Simulation summary

double perovskite CrO₆SbSr₂ (C2/m)
functional: r2SCAN+U
hole mass 5° off the bc-plane normal: 2.2 mₑ
hole band mass in a direction inclined at 5° to [001]: 4.5 mₑ
b-axis hole effective mass: 4.5 mₑ

CaO₄Tc (I4₁/a)
functional: r²SCAN
hole effective mass mh* in the (001) plane: 5.8 mₑ